Computed values

formula & symmetry & system & method & result \\
\hline
beta-LiAsSe₂ & - & gap: own, wavelength: 2000, thickness: 500 & r²SCAN with independent particles and r²SCAN's gap & ion-clamped dielectric constant within the independent-particle approximation (IPA) 10.61 \\
BeP₂O₄F₄ & C2/c & - & HSE06 hybrid DFT & computed band gap 8.28 eV \\